First-principles data

According to TASK, a regular As-As bond with added H and F near the interface of Al2O3 on As-terminated In0.5Ga0.5As(001) (interface 1 (Al2O3 on the upper As-terminated In0.5Ga0.5As(001) face), 1.2 Å into the In0.5Ga0.5As) (remark: one site in one model; shallow levels aren't counted; includes a wider rearrangement of the stack) has a stable charge across the gap of In0.5Ga0.5As of 0.00 e.